Crystal & Space group & System & Method & Remark & Result \\
\hline
LuSn$_2$ & - & slab model of the (001) surface, about 8 Å thick, with Sc for the outermost Lu & GGA-PBEsol & - & electronic DOS in a window of about ±0.2 eV centered on the Fermi energy 0.547 states/eV per atom \\
Ti$_8$V$_3$CrIr$_4$ & Pm-3m, no. 221 & - & LAK & - & electronic DOS in a window of about ±0.4 eV centered on the Fermi energy 0.648 states/eV per atom; spin polarization ratio near the Fermi energy -77.21 %; max. atomic spin moment m$_s$ 2.336 μ_B \\
Ba$_2$IrAu & R3m, no. 160 & - & GGA-PBEsol & - & volume per atom 37 Å^3/atom \\
Ni7Al3 & C2/m & - & r2SCAN+rVV10 & - & volume per atom 11 Å^3/atom \\
TiTa2 & I4/mmm & (110) surface, 11.6 Å film & vdW-DF-C09 & - & work function φ 4.3 eV \\
CrGe & - & (10-10) film, about 12 Å thick, with Ga for the outermost Ge & HISS & - & work function φ 4.2 eV \\
NdPd3S4 & #223 & V_Nd^0, vs. pure elements, 32 atoms/cell & r²SCAN & doubtful: it includes the strain energy of another functional's geometry & defect formation enthalpy ΔH$_f$ 6.1 eV \\
Ca$_2$Au$_2$AsSb & P3m1, no. 156 & (11-20)-oriented surface, 6.8 Å film & SevenNet-0 (machine-learned potential) & - & surface energy 0.5 J/m2 \\
Ti6Ta2Mo & P-3 & (0001) surface, 11.2 Å film & HISS & doubtful: it includes the strain energy of another functional's geometry & surface energy 2.8 J/m2 \\
Y$_6$In$_2$O & Fm-3m, no. 225 & Si at the In position, 1 in 8 & r²SCAN & - & electronic DOS in a window of about ±0.4 eV centered on the Fermi energy 0.894 states/eV per atom \\
SrRuOsO$_6$ & P312, no. 149 & (11-20)-oriented surface, 5.3 Å film & HSE & - & calculated band gap 1.6 eV \\
Ba5As2 & P-1 & neutral As vacancy, 28-atom cell, As-rich & vdW-DF3-opt2 & doubtful: it includes the strain energy of another functional's geometry & defect formation enthalpy ΔH$_f$ 3.2 eV \\